Calculated properties

| Compound | Space group | System | Theory | Remark | Result |
|---|---|---|---|---|---|
| HgHI | P1, No. 1 | - | rMGGAC | - | calculated band gap 2.47 eV |
| C14 Co$_{2}$Ta | P6$_{3}$/mmc, No. 194 | - | HISS | - | density of states within about 0.4 eV of the Fermi level 0.379 states/eV per atom; spin polarisation near the Fermi level 10.85 %; largest spin moment on one atom 2.179 μB |
| Al$_{7}$Cu$_{2}$Ca$_{3}$ | C2/m, No. 12 | (1 0 0) face, film 13.5 angstroms in thickness | r²SCAN | - | work function 3.57 eV |
| HfSrP$_{2}$O$_{8}$ | C2/m, No. 12 | As incorporated on the P sublattice, 1 in every 6 substituted | HSE | - | calculated widest gap near the Fermi level 6.552 eV; calculated gap between filled and empty levels 6.552 eV |
| CaRbBrI$_{2}$ | P2$_{1}$/m, No. 11 | Te incorporated on the Br sublattice, 1 in every 6 substituted | r²SCAN+D3(BJ)-ATM | - | net spin moment of the cell 1 μB |
| LuSeO$_{3}$F | P2$_{1}$/m, No. 11 | (0 1 0) face, film 13.8 angstroms in thickness | r²SCAN+rVV10 | - | ionization energy 7.01 eV |
| Hf3SSeTe4 | P3m1 | neutral Te vacancy defect (site 3 of 4), 36-atom cell | rVV10 | - | density of states within about 0.4 eV of the Fermi level 0.350 states/eV per atom |
| HgCaBr$_{2}$ | R-3m, No. 166 | (11-20) face, film 10.4 angstroms in thickness | rev-vdW-DF2 | doubtful: it includes the strain energy of another functional's geometry | surface energy 0.34 J/m² |
| ordered Al$_{0.25}$In$_{0.75}$S | Pm, No. 6 | - | HSE | - | calculated band gap 2.07 eV |
| B31 RhGe | - | - | r²SCAN | - | density of states within about 0.2 eV of the Fermi level 0.424 states/eV per atom |
| TlKCl$_{4}$ | I4$_{1}$/a, No. 88 | (0 0 1) face, film 3.8 angstroms in thickness | HSE | - | calculated smallest direct gap 4.666 eV |
| LaGe2NbO8 | I-4 | neutral Ge vacancy (site 2 of 2), 60-atom cell | HSE12 | - | calculated gap between filled and empty levels 2.784 eV; net spin moment of the cell 4 μB; largest spin moment on one atom 0.565 μB |
| MoWSi3C5 | Cm | - | r²SCAN | - | mean distance from W to its 4 nearest neighbours 2.054 Å; mean distance from Mo to its 4 nearest neighbours 2.067 Å |
| Co$_{2}$VSi$_{3}$ | R3m, No. 160 | - | r²SCAN | - | density of states within about 0.4 eV of the Fermi level 0.447 states/eV per atom |
| TaSn3Te4S2Se2 | Pm | - | r²SCAN | doubtful: it includes the strain energy of another functional's geometry | formation energy -0.38 eV per atom |
| RuSb | Pnma, No. 62 | - | HSE | - | density of states within about 0.4 eV of the Fermi level 0.656 states/eV per atom |